Computed values

r2SCAN+U predicts that Ba2Fe2As4O11 (space group I4/mcm) has an average net Bader charge per Ba atom of 1.66 e, an average net Bader charge per Fe atom of 1.90 e, an average net Bader charge per As atom of 1.74 e and an average net Bader charge per O atom of -1.28 e.

r2SCAN+rVV10 predicts that Ca8Bi5Te (space group I-4) has an average net Bader charge per Ca atom of 1.38 e, an average net Bader charge per Bi atom of -1.89 e and an average net Bader charge per Te atom of -1.56 e.

r2SCAN gives MgPt5Zn2 (space group I4/mmm) an average net Bader charge per Mg atom of 1.66 e, an average net Bader charge per Pt atom of -0.60 e and an average net Bader charge per Zn atom of 0.66 e.

r2SCAN+rVV10 gives KAuCl2 (space group R-3m) an average net Bader charge per K atom of 0.86 e, an average net Bader charge per Au atom of 0.31 e and an average net Bader charge per Cl atom of -0.59 e.

r2SCAN gives CuPuSnS3 (space group P21/m) an average net Bader charge per Cu atom of 0.43 e, an average net Bader charge per Pu atom of 1.79 e, an average net Bader charge per Sn atom of 1.08 e and an average net Bader charge per S atom of -1.10 e.

r2SCAN predicts that Pd4Au3Ga (space group I4/mmm) has an average net Bader charge per Pd atom of -0.06 e, an average net Bader charge per Au atom of -0.17 e and an average net Bader charge per Ga atom of 0.74 e.

r2SCAN predicts that Rb2SiTe3O12 (space group R-3m) has an average net Bader charge per Rb atom of 0.91 e, an average net Bader charge per Si atom of 3.35 e, an average net Bader charge per Te atom of 3.51 e and an average net Bader charge per O atom of -1.31 e.

r2SCAN gives Ti12CoAl3 (space group P4/mmm) an average net Bader charge per Ti atom of 0.51 e, an average net Bader charge per Co atom of -2.01 e and an average net Bader charge per Al atom of -1.36 e.